Computed values

compound	space group	case	functional	remark	result
RhBiTe	P2_13	H interstitial (H_i)	a hydrogen-like model (on r²SCAN+rVV10's band mass)	a hydrogen-like estimate	distance of the deepest charge transition level from the closer band edge 0.01 eV; donor CTL below the CB minimum 0.01 eV
CdRb6O4	P6_3mc	N substitutional on O (N_O)	r²SCAN+rVV10, against HSE06's band edges	-	distance of the deepest charge transition level from the closer band edge 0.84 eV; donor CTL below the CB minimum 1.95 eV; depth of the impurity acceptor level above the top of the valence band 2.40 eV